First-principles data

diamond-cubic Ge in Fd-3m by DFT (r2SCAN) -> ΔH_f 0.00 eV atom⁻¹
Ba2O(SeO4) in P21/c by DFT (PBEsol) -> calculated direct band gap 1.68 eV
Cs3SbI in C2/m by r2SCAN+rVV10 -> volume 53.2 Å³/atom
Zn4BeS5 in I-4 by DFT (r2SCAN) -> volume 18.4 Å³/atom
Zr2Se2S in C2/m, (131) surface by DFT (r2SCAN) -> WF 3.85 eV
Ti3NbC4 in R-3m by DFT (r2SCAN) -> magnetic moment per atom 0.00 μ_B/atom
spinel nickel germanate by r2SCAN+U -> volume 10.0 Å³/atom
ZnZrN2 in Pna21 by r2SCAN+rVV10 -> magnetic moment per atom 0.00 μ_B/atom
orthorhombic lanthanum yttrium oxide, (100) face by r2SCAN+rVV10 -> VBM depth below vacuum 5.44 eV
Sc2Mg2Ti in I4/mmm by DFT (r2SCAN) -> shear modulus 33 GPa, Young's modulus E 81 GPa
NaTbSe2 in I41/amd by rev-vdW-DF2 (remark: 4f moments left out) -> magnetic moment per atom 0.00 μ_B/atom
Y3GaO6 in Cmc21 by DFT (r2SCAN) -> crystallographic density D_x 5.42 g/cm3, energy above the lowest-energy combination of other phases 1 meV atom⁻¹, cohesive energy of the solid 6.67 eV atom⁻¹
Ag2SeF6 in P42/mnm by hybrid DFT (HSE06) -> calculated bandgap 4.13 eV
Hf7TiO16 in P1 by DFT (r2SCAN) -> magnetic moment per atom 0.00 μ_B/atom
Na2Sn2Se3 in I213 by r2SCAN+rVV10 -> magnetic moment per atom 0.00 μ_B/atom
Sc7Si2Te2 in Imm2 by r2SCAN+rVV10 -> particle elongation (Gibbs–Wulff construction) 1.25, Wulff shape flatness 1.09, fraction of the Wulff shape covered by the predominant {hkl} family 27 %, weighted surface energy γ̄ (Wulff shape) 1.16 J/m2, E_f of a 5 nm nanoparticle -0.684 eV atom⁻¹, Wulff crystal sphericity 0.95